First-principles data

DFT-r2SCAN run on Ta at the Σ5 (210)[001] symmetric tilt grain boundary in fcc Rh, one solute atom per 0.81 nm² (remark: not checked against measurements; the host has moments that may be an artifact) finished: free-surface segregation energy from a substitutional site in bulk Rh (negative if bound) (solute at its most stable site on either fracture surface) = -0.31 eV